Computed values

HSE06 gives Be1 K1 Sb1 Se3 [P2$_{1}$/m] a calculated bandgap of 2.1 eV.
r2SCAN gives ScPt2Si3 [C2/m] a calculated bandgap of 0.0 eV.
HSE06 gives Br2 Cl4 Cs1 [I$\bar{4}$2d] a calculated bandgap of 0.0 eV.
r2SCAN gives Ca1 Ga6 Sc2 [Immm] a calculated bandgap of 0.0 eV.
HSE06 gives GdMnSbO6 [P312] a calculated bandgap of 4.2 eV.
HSE06 gives Cl5 K2 Ni1 [I4mm] a calculated bandgap of 1.4 eV.
HSE06 predicts that Ag1 Se4 Y5 [C2/m] has a calculated bandgap of 0.0 eV.
HSE06 predicts that BaSrReN3 [P63/mmc] has a calculated bandgap of 3.6 eV.
HSE06 predicts that C$_{18}$H$_{15}$Cl$_{3}$PSb [P$\bar{1}$] has a calculated bandgap of 3.7 eV.
r2SCAN gives Cu1 O2 Pd1 [Pmmm] a calculated bandgap of 0.0 eV.
r2SCAN gives La1 Pt2 Sc1 [R$\bar{3}$m] a calculated bandgap of 0.0 eV.
HSE06 gives Li2 O7 Si2 W1 [P$\bar{1}$] a calculated bandgap of 1.9 eV.
HSE06 gives Ba2NiP2 [C2/m] a calculated bandgap of 0.0 eV.
r2SCAN+rVV10 gives La1 Sb2 Sn1 [C222$_{1}$] a calculated bandgap of 0.0 eV.
r2SCAN+rVV10 gives Np1 Rb3 Se8 Y3 [R$\bar{3}$m] a calculated bandgap of 1.5 eV.
r2SCAN gives As1 C1 Cr2 [R$\bar{3}$m] a calculated bandgap of 0.0 eV.